Computed values

A neutral In vacancy (site 1 of 6) in In3Se2S (P3m1) (36-atom cell) was studied in rVV10 (remark: doubtful: the moment doesn't fit the electron count, so bands are partly filled on this k-mesh), where its computed energy separation between the highest filled and lowest empty states equals 0.000 eV.
Within LDA, a slab cut parallel to the (10-11) plane of AlP3 (thickness ≈ 10 Å) is found to have an electron affinity of 4.26 eV.
Within WC, a neutral In vacancy (site 5 of 6) in In2NP (Cm) (36-atom cell) (remark: doubtful: the moment doesn't fit the electron count, so bands are partly filled on this k-mesh) is found to have a total spin magnetic moment of the cell of 2.184 μ_B and a largest on-site spin moment of 0.602 μ_B.
MnCu3Al4 (P4/mmm) was studied in PBEsol (remark: without LO-TO splitting), where its highest-frequency Γ mode without LO–TO splitting equals 342 cm^-1.
Within vdW-DF3-opt1, Ge on the Sn site (GeSn) in IrSn2 (No. 225) (12.5% Ge doping) is found to have a density of electronic states g(E) within roughly 0.4 eV on either side of the Fermi level of 0.441 states/eV per atom.
ZrTi2GeO8 (No. 21) was studied in RS-DDH, where its computed maximum gap around the Fermi energy equals 4.422 eV and its computed energy separation between the highest filled and lowest empty states equals 4.422 eV.
Within MS1, a neutral W-on-Ta antisite in TaNb2WC3 (R3m) (28-atom cell) is found to have a density of electronic states g(E) within roughly 0.4 eV on either side of the Fermi level of 0.413 states/eV per atom.
A neutral La self-interstitial (La_i) in Mg2La3Pt2AuIn (No. 38) (36-atom supercell, referenced to the pure elements) was studied in PBEsol, where its formation energy equals 3.15 eV.
Within r2SCAN, a slab cut parallel to the (001) plane of Co2Ag2Cu (thickness: approx. 11 Å, indexing: ordered cell, substitution: Ni for outermost Ag) is found to have a density of electronic states g(E) within roughly 0.2 eV on either side of the Fermi level of 0.768 states/eV per atom, a near-EF spin polarization of -67.40 % and a largest on-site spin moment of 2.003 μ_B.
A neutral missing Sc atom (VSc) in ScPt5Pd2 (No. 139) (32-atom supercell, referenced to the pure elements) was studied in r2SCAN+SOC (remark: doubtful: it includes the strain energy of another functional's geometry), where its formation energy equals 5.15 eV.
La2AgAuSi2 (No. 12) was studied in MS1, where its density of electronic states g(E) within roughly 0.4 eV on either side of the Fermi level equals 0.479 states/eV per atom.
Ni substituting for Cu in Sr2Cu (I4/mcm) (1 in 8) was studied in PBEsol, where its ΔE_sub equals 0.21 eV.
Within PBEsol, WCo5Pt6 (No. 65) is found to have a density of electronic states g(E) within roughly 0.4 eV on either side of the Fermi level of 1.105 states/eV per atom, a near-EF spin polarization of -51.82 %, a G_VRH of 133.5 GPa, a modulus of elasticity (Hill average) of 342.4 GPa, a largest on-site spin moment of 1.853 μ_B and a Poisson's ratio (Hill) of 0.282.
Within PBEsol, the PdGaO2(11-20) surface (No. 166) (thickness t = 13.2 Å) is found to have a density of electronic states g(E) within roughly 0.2 eV on either side of the Fermi level of 0.171 states/eV per atom.
An atomically thin sheet of InSb3S6 (No. 11) (2-layer) was studied in HSE06+D3(BJ) (remark: doubtful: the cells may differ in a second way, such as a distortion that only some of them made, so their differences needn't come from the stated change), where its computed electronic band gap equals 1.35 eV.
Within PET-MAD-S 1.6 (machine-learned potential), ZrTiPdIn (No. 99) is found to have a volume of 18.6 Å³/atom.